Calculated properties

SOGGA predicts that Au at the Pt position (Au(Pt)) in Al2CuPt2 (No. 127) (1 out of 12) (remark: doubtful: it includes the strain energy of another functional's geometry) has a substitutional energy of 1.32 eV.